First-principles data

- TiVCu (P4/nmm), (102) surface: DFT-r2SCAN surface energy 2.27 J/m2
- (101̄0)-oriented SrZn₇O₈ surface (P3m1): DFT-r2SCAN surface energy 0.73 J/m2
- zirconium disulfate (Pnma), neutral v_Zr center: DFT-r2SCAN change of the net moment by a vacancy 0.00 μB
- Na₂Mg₃I₈ (R3̄m): r2SCAN+rVV10 formation energy -1.26 eV/atom